Crystal & Functional & Remark & Result \\
\hline
amorphous Si28Ge5Se46Te21 & r2SCAN with HSE06's shift & a learned potential made the glass & RI at 1550 nm 2.413 \\
glassy 65.1ZnO–16.3In$_2$O$_3$–18.6SiO$_2$ (mol%) & r²SCAN & a learned potential made the glass & ε(0) 13.0 \\
glassy As$_{27}$Ge$_6$Ga$_5$Te$_{62}$ & r2SCAN+D3 & a learned potential made the glass & calculated E$_g$ excluding tail states 0.99 eV \\
amorphous Ti62Ge33Zr5 oxide & r2SCAN+rVV10 & a learned potential made the glass & mass density 3.979 g/cc; tensile modulus 85.9 GPa; avg. CN of cations 5.04; bond length (mean) 1.890 Å; formation energy E$_f$ -2.77 eV atom⁻¹ \\
amorphous Si58La16Ti15B11 oxide & r2SCAN with HSE06's shift & a learned potential made the glass & calculated Tauc bandgap E$_g$ 4.82 eV; RI at 633 nm 1.693 \\
amorphous Al93Si7 oxynitride with 28% N & r²SCAN & a learned potential made the glass & ε(0) 8.46 \\
amorphous Si58La28Y14 oxynitride with 36% N & r²SCAN & a learned potential made the glass & energy of formation -2.565 eV atom⁻¹ \\
glassy 94.2SiO$_2$–5.8B$_2$O$_3$ (mol%) & r2SCAN+rVV10 & a learned potential made the glass & mass density 2.156 g/cc; tensile modulus 57.4 GPa; avg. CN of cations 3.90; bond length (mean) 1.600 Å; formation energy E$_f$ -2.91 eV atom⁻¹ \\